| compound | symmetry | functional | remark | formation energy [eV per atom] |
|---|---|---|---|---|
| tetragonal MgCdHg2Te4 | No. 111 | revTPSS | - | -0.4 |
| tetragonal AsSbOS2 | No. 129 | rVV10 | - | -0.5 |
| trigonal NaTlCu2Te2 | No. 164 | WC | - | -0.3 |
| ZrPdAuZn | F-43m | MACE-MPA-0 (machine-learned potential) | - | -0.5 |
| trigonal Li2BaTe2 | No. 164 | DFT-PBEsol | - | -1.3 |
| hexagonal Ta5As2P3 | No. 187 | hybrid DFT (HSE06) | - | -1.0 |
| Sr4BaS5 | I4/mmm | WC | doubtful: it includes the strain energy of another functional's geometry | -2.2 |
| Cu2CdSnSe2Te2 | Fmm2 | DFT (r2SCAN) | - | -0.3 |